Task: estimate the PBE0-D3(BJ)//ωB97X-D3(BJ) result for the gas-phase dipolar dissociation e⁻ + Cr(C6H6)(CO)3 → Cr(C6H6)(CO)2⁻ + CO⁺ + e⁻ (remark: not checked against measurements; the double hybrid and the other functionals disagree).
Answer: thermodynamic threshold (T = 0 K) 15.00 eV

Q: What does ωB97M-V//ωB97X-D3(BJ) give for the gas-phase dissociative ionization e⁻ + Hf(OMe)3(OSiMe3) → Hf(OMe)3 + OSiMe3⁺ (rearranged) + 2 e⁻ (remark: not checked against measurements)?
A: The thermodynamic threshold (T = 0 K) is 11.94 eV.

Q: What does CCSD(T)//ωB97X-D3(BJ) give for the gas-phase dissociative ionization e⁻ + Si(OH)(OEt)2 → Si(OH)(OEt)⁺ + OEt + 2 e⁻ (remark: not checked against measurements; a structure keeps a stray imaginary mode)?
A: The thermodynamic threshold (T = 0 K) is 11.56 eV.

Q: What does B2GP-PLYP-D3(BJ)//ωB97X-D3(BJ) give for the gas-phase ion-pair formation e⁻ + V(O)Et3 → V(O)Et2⁻ (rearranged) + C2H5⁺ + e⁻ (remark: not checked against measurements)?
A: The thermodynamic threshold (T = 0 K) is 9.58 eV.